When the point defect Ni_i in α-Al2O3 (q = +2, S = 2/2, without phonon–carrier scattering, orientational average) is calculated with r2SCAN + T-matrix and Boltzmann transport (remark: this method missed its lab check on dopants that give free carriers; the defect's scattering is probably a little low; leaves out scattering by the defect's spin or reorientation), the 300 K lattice thermal conductivity at a defect density of 1E17 cm-3 is 39.5 W/m-K, the lattice thermal conductivity (LTC) with 1 × 10^18 defects/cm^3 at T = 300 K is 39.4 W/m-K, the lattice heat conductivity for 1 × 10¹⁹ defects per cubic centimeter at 300 K is 38.1 W/m-K, the kph (300 K, defect conc. 1e20 cm⁻³) is 30.5 W/m-K and the κph (T = 300 K, n_def = 1 × 10²¹ cm⁻³) is 16.2 W/m-K. We ran transition-state theory on optB88-vdW//r2SCAN+rVV10 on the reaction Ru(EtCp)(dmpd) → Ru(EtCp)* + dmpd* (Ru(EtCp)(dmpd) = (2,4-dimethylpentadienyl)(ethylcyclopentadienyl)ruthenium) at a full inhibitor layer of butanal (bound by butanal → C4H7O* + ½ H2; 5.6 per nm²) on clean (100) surface of TiN (at a gas pressure of 10 Pa, in a 1.78 nm² simulation cell) (remark: not checked against measurements; a surface atom is drawn up, over an unknown barrier; from a constrained structure, not a true saddle; the final products' energy is unknown; the inhibitors move aside, over an unknown barrier; with estimated vibrations) and found that its log10(net TOF / s⁻¹) at 150 °C, without competing reactions is -81.5, its log10(net TOF / s⁻¹) at 250 °C, without competing reactions is -66.2 and its log10(net TOF / s⁻¹) at 350 °C, without competing reactions is -55.8. When the reaction HfCl4 → HfCl3* + Cl* at a full inhibitor layer of butanoic acid (bound by nPrCOOH → C4H7O2* + ½ H2; 6.3 per nm²), less one molecule per cell, on clean (0001) facet of Ru (at a gas pressure of 10 Pa, in a 1.57 nm² simulation cell) is calculated with transition-state theory on r2SCAN+rVV10 (remark: not checked against measurements; from a constrained structure, not a true saddle; the inhibitors move aside, over an unknown barrier; the top may be a constrained point on the way into the layer; with estimated vibrations), the activation energy for reaction out of the adsorbed state from the Arrhenius equation at 250 °C is 0.71 eV, the log10 of the first-order pre-exponential factor for reaction of the adsorbed species in s⁻¹ at 250 °C is 12.1, the log10 of the forward rate constant from the adsorbed state (s⁻¹) at 250 °C is 5.2 and the log10 of the reactive sticking probability at 250 °C is -9.0. We ran CCSD(T)//ωB97X-D3(BJ) on the dipolar dissociation (DD) channel e + SeO2Br2 → Br⁻ + [SeO2Br]⁺ + e (gas phase, rearranged cation) (remark: not checked against measurements) and found that its thermodynamic threshold energy at 0 K is 7.18 eV. We ran HSE06 hybrid DFT on an O vacancy in amorphous In-Ga-Zn oxide (In:Ga:Zn = 1:3:2) (remark: a learned potential made the glass; not checked against measurements; the RPA puts such levels lower in energy) and found that its σ[ε(+2/0)], site-to-site is 0.36 eV, its spread (1σ) of the +2/0 defect transition level over sites, once any downhill hop has occurred in each charge state is 0.38 eV and its std. dev. over sites of the (+2/0) charge-state transition level, both charges at a fixed site is 0.37 eV. We ran r2SCAN meta-GGA on an H atom (neighbours Zn at 1.82 Å (which has 5 O), In at 1.93 Å (4 O); nearest O at 2.48 and 2.50 Å) at interstitial H (charge -1; as H on metal; nearest metals Zn at 1.8 Å, In at 1.9 Å, Zn at 2.9 Å, Ga at 3.0 Å and Zn at 3.2 Å) in amorphous indium gallium zinc oxide with an atomic ratio of In:Ga:Zn = 1:1:2 (remark: such values missed their lab check, which had only other elements; a learned potential made the glass; usually not the lowest form at this charge) and found that its ²H QCC (C_Q) is 0.032 MHz and its quadrupolar asymmetry parameter ηQ is 0.70. We ran PBEsol on r2SCAN+rVV10 geometries on rutile-structured TiO2 with 2 gallium substituted for titanium and 1 missing oxygen atom per 8 formula units (most stable candidate in the search, (101) layer of P1 symmetry locked in plane to the SnO2 lattice, rutile prototype axes) (remark: this method missed its lab check; for one orientation of the dopants) and found that its high-frequency dielectric constant along a is 5.55, its high-frequency relative permittivity ε∞ in the b direction is 5.74 and its clamped-ion dielectric constant in the c direction is 6.71. We ran scalar-relativistic r2SCAN on an isolated pair of neutral I and Os atoms (lowest electronic state found) and found that its energy gap between the two lowest electronic configurations found at 0.4 Å is 0.26 eV, its energy gap between the two lowest electronic configurations found at 0.5 Å is 0.43 eV, its energy gap between the two lowest electronic configurations found at 0.6 Å is 0.58 eV, its energy gap between the two lowest electronic configurations found at 0.7 Å is 0.20 eV, its energy gap between the two lowest electronic configurations found at 1.2 Å is 0.04 eV and its energy gap between the two lowest electronic configurations found at 1.3 Å is 0.55 eV. When an O atom (bonded to 3 Ga; 3.26 Å from the defect) at an O vacancy holding two H (charge 0; as two H on metals; the missing O was bonded to 2 Ga and 2 Zn; nearest metals Zn at 1.8 Å, Ga at 2.0 Å, Ga at 2.1 Å, Zn at 2.3 Å and Ga at 3.3 Å) in amorphous Ga-Zn-O with Ga:Zn = 5:1 is calculated with r2SCAN meta-GGA (remark: not checked against measurements; a learned potential made the glass; with the core hole its sign may differ), the O 1s binding energy shift in the initial-state approximation, relative to the O mean in the pristine film is -0.34 eV and the initial-state O 1s core-level shift (CLS) from the same atom's binding energy in the pristine structure is 0.13 eV. We ran ωB97M-V//ωB97X-D3(BJ) on gaseous Si(CH2)(CH3)(N(CH3)2)2 and found that its multiplicity of the most stable spin state is 2. We ran optB88-vdW//r2SCAN+rVV10 on the reaction N-H* + RuO4 → N-RuO3(OH)* on amorphous Si3N4 with 4.3×10¹⁴ cm⁻² NH2 and 4.3×10¹⁴ cm⁻² NH (1.16 nm² supercell) (remark: r2SCAN+rVV10 missed its lab check on barriers; a lower path may exist; a spin crossing wasn't calculated; its edge-sharing tetrahedra may be unusually reactive; one patch of a glass that a learned potential made; the slab has a lower form) and found that its ETS relative to the separated reactants is 0.33 eV. We ran ωB97M-V//ωB97X-D3(BJ) on the gas-phase ion-pair formation e⁻ + AlMe3(NHMe2) → AlMe2(NHMe2)⁺ + CH3⁻ + e⁻ (remark: not checked against measurements) and found that its thermodynamic threshold energy at 0 K is 8.32 eV. When the gas-phase dissociative electron attachment e⁻ + AuMe(PF3) → Au(PF3) + CH3⁻ is calculated with B2GP-PLYP-D3(BJ)//ωB97X-D3(BJ) (remark: not checked against measurements), the thermodynamic threshold energy at 0 K is 3.39 eV. We ran DFT (PBEsol) on B4 AlN with 8.33% P occupancy of the anion site (Al48P4N44 cell at its equilibrium lattice parameters) (remark: not checked against measurements) and found that its a lattice parameter is 3.174 Å and its c-axis lattice parameter is 5.076 Å. When tetragonal (P42/nmc) HfO2 with Gd on 6.25% of the cation sites and compensating vacancies on 1.56% of the O sites (clamped to the polar phase's (001) plane at +2% biaxial strain, in its own lowest orientation, one quasi-random Hf30Gd2O63 cell) is calculated with r2SCAN+rVV10 (remark: the tetragonal cell is distorted, and is tetragonal only on average), the average AIM (Bader) charge of Gd is 2.22 e, the average AIM (Bader) charge of Hf is 2.73 e and the average AIM (Bader) charge of O is -1.37 e. We ran a collision-limit estimate on CCSD(T)//PBE0-D3(BJ) on the gas-phase reaction LaCp3(PH3) → LaCp3 + PH3 (remark: not checked against measurements) and found that its log10 of an upper bound on the high-pressure rate constant in s⁻¹ at 200 °C is 11.7 and its log10 of an upper bound on the high-pressure rate constant in s⁻¹ at 300 °C is 12.7. We ran harmonic transition-state theory on rev-vdW-DF2 on surface decomposition of Ta(CH3)2Cl2* to Ta(CH3)2Cl* + Cl* on the Al termination of Al3Ta(110) (remark: this method missed its lab check on barriers) and found that its log10(k1/s⁻¹), forward step, T = 200 °C is 7.3, its log10(k1/s⁻¹), forward step, T = 300 °C is 8.3, its log10(k1/s⁻¹), forward step, T = 400 °C is 9.0 and its common logarithm of the rate constant of the back reaction in s⁻¹ per site, at 300 °C and unit coverages is 9.7. When the point defect Cr_Al in MgAl2O4 spinel is calculated with DD-RSH-CAM (remark: less sure for a partly filled d or f shell; the host's gap may be too wide; this method missed its lab check), the (+1/0) thermodynamic transition level above the valence band edge is 2.02 eV, the (+1/0) thermodynamic transition level below the conduction band edge is 7.22 eV, the (0/-1) thermodynamic transition level above the valence band edge is 7.21 eV and the (0/-1) thermodynamic transition level below the conduction band edge is 2.03 eV. When the decomposition of chemisorbed or physisorbed N2H4 to surface-bound NH2NH and H on Hf/N-terminated HfN(100) is calculated with rev-vdW-DF2 (remark: this method missed its lab check; the barrier may be too low, as DFT didn't follow the whole path), the TS energy vs. gas-phase reactant is -0.77 eV. We ran r2SCAN+rVV10 on the B2H6 adsorption complex on clean W(110) (coverage 0.88 per nm², reacted: split into BH3 (on W), BH2 (on W) and H (on W), 3 B-H bonds opened) (remark: this method missed its lab check; other products may be lower) and found that its reactive adsorption energy relative to the gas-phase molecule (negative = exothermic) is -4.10 eV. We ran DD-r2SCAN on the (Ga_Zn + N_O) complex in InGaZnO4 (P2/m) (cation-ordered supercell, global-minimum configuration found per charge state) (remark: not checked against measurements) and found that its P_min (q = 0), lowest principal value of the elastic dipole tensor Pij (P > 0 for expansion) is -2.3 eV, its second-largest principal component of the elastic dipole tensor for charge state 0 (positive if the defect expands the lattice) is -2.0 eV and its maximum eigenvalue of the elastic dipole tensor Pij for q = 0 (positive = expansive) is 0.9 eV. We ran HSE06 hybrid DFT on Ge_2O≡Ge dangling bond near the Ge(001)/Al2O3 interface (0.3 Å into the Ge from interface 2, the lower (001) face of Ge against Al2O3, total charge 0, reaction: Ge-H → bare Ge + H in a nearby bond) (remark: one path at one site in one model; not checked against measurements) and found that its energy barrier from the initial state to the transition state is 1.89 eV, its activation energy for the reverse reaction, Ea,r is 0.42 eV and its energy of the final state relative to the initial state is 1.48 eV. When the gas-phase reaction Bi(NEt2)3 → Bi(NHEt)(NEt2)2 + C2H4 is calculated with PBE0-D3(BJ) (remark: not checked against measurements), the ΔH_rxn at 298 K is 88.2 kJ/mol and the reaction entropy at 298 K and 1 bar is 171 J/(mol K). When interstitial Ge in amorphous Al2O3 (charge q = +3, EF − E_VBM = Eg/2, mean of the per-cell minimum-energy sites) is calculated with PBEsol on r2SCAN geometries (remark: not checked against measurements; a learned potential made the glass), the solution energy with bulk germanium as the reference state is 2.84 eV and the solution energy relative to a free Ge atom is -1.31 eV. When a surface Si atom (bonded to 3 Si, and to O of the adsorbate; 0.4 Å below the adsorbate-free surface's top heavy atom) beside intact adsorbed acetone on pristine p(2×2)-reconstructed Si(100) with buckled dimers (adsorbate coverage of 0.85 per nm²) is calculated with r2SCAN ΔSCF on r2SCAN+rVV10 geometries, the BE(Si 2p3/2) relative to E_vac of the surface prior to adsorption (single-line experimental calibration) is 104.63 eV, the Si 2p3/2 binding energy shift relative to the substrate peak is 0.39 eV, the initial-state contribution to the substrate-referenced silicon 2p3/2 binding-energy shift is 0.15 eV and the final-state (screening) contribution to the Si 2p3/2 binding energy shift from the substrate line is 0.24 eV. When the point defect N_O in polar orthorhombic HfO2 (Pca2_1) (charge 0, spin 1/2, on the O site with 3 Hf at a mean 2.10 Å, about C1 symmetry, nucleus: N with 3 Hf at 2.10 to 2.18 Å, part of the defect and with the most spin) is calculated with HSE06 hybrid DFT (remark: the electron may be partly the host's own), the principal component of A(¹⁴N) with the smallest absolute value is -17.9 MHz, the ¹⁴N A-tensor eigenvalue of intermediate magnitude is -18.5 MHz, the ¹⁴N HFC tensor principal value of greatest magnitude is 92.8 MHz and the core contribution to A_iso(¹⁴N) is -37.4 MHz. When interstitial H in amorphous Ga-Zn oxide (Ga:Zn = 2:1) is calculated with HISS (remark: a learned potential made the glass; not checked against measurements), the SD over samples of ε(+1/-1) (most stable site for each charge, hydride only at q = -1) is 0.21 eV and the sample-to-sample standard deviation of the ε(+1/-1) charge transition level, each charge state at its most stable site is 0.19 eV. When surface decomposition of HCN* to CH* + N* on the Si termination of Mo3Si(110) is calculated with harmonic transition-state theory on rev-vdW-DF2 (remark: this method missed its lab check on barriers), the log10(k1/s⁻¹), forward step, T = 200 °C is 4.2, the log10(k1/s⁻¹), forward step, T = 300 °C is 5.8, the log10(k1/s⁻¹), forward step, T = 400 °C is 6.9, the common logarithm of the rate constant of the back reaction in s⁻¹ per site, at 300 °C and unit coverages is 5.7 and the log10 of the reactive sticking coefficient at 300 °C is 0.0. When the model's 19 O atoms bonded to four Hf in the amorphous HfO2 in a stack of HfO2 on Ge(001) is calculated with PBEsol on HSE06 geometries (remark: atoms' shifts narrowly missed their lab check; one small model of the interface), the mean O 1s chemical shift (initial state) from the average binding energy in the bulk-like region of the amorphous HfO2 is 0.11 eV, the min ΔEB(O 1s, initial state) relative to the amorphous HfO2 interior mean is -0.24 eV and the maximum initial-state O 1s binding energy minus the corresponding average inside the amorphous HfO2 is 0.50 eV. We ran r2SCAN molecular dynamics on the recoil ejection of F from the surface of fluorinated monoclinic ZrO2(001), with 7.5 bridging F per nm² (8.43 eV primary knock-on atom F in the topmost position, 2 F–Zr bonds to the slab, directed along the normal toward vacuum, 1.07 nm² cell, 0 K, one simulation) (remark: the fragment may still share charge with the slab where its flight was stopped) and found that its normal kinetic energy of the F atom at 5.94 fs is 7.46 eV, its normal kinetic energy of the F atom at 12.47 fs is 5.78 eV, its normal kinetic energy of the F atom at 18.62 fs is 4.56 eV, its normal kinetic energy of the F atom at 27.01 fs is 3.47 eV, its normal kinetic energy of the F atom at 36.57 fs is 2.72 eV and its normal kinetic energy of the F atom at 45.35 fs is 2.35 eV. We ran rev-vdW-DF2 on the reaction HCOO* → CO2* + H* on Mo(321) and found that its breaking C-H bond distance at the TS is 1.56 Å, its abs(ν_imag) at the TS, rigid slab is 935 1/cm, its net Bader charge of the adsorbate at the transition state is -1.47 e and its ΔZPE‡ (forward) is -0.21 eV. We ran RPBE//rev-vdW-DF2 on the reaction AlI* → Al* + I* on the Al/Sc-terminated Al3Sc(111) surface (remark: this method puts whole depositions too far uphill) and found that its reaction energy for separately adsorbed reactants and products is 0.08 eV.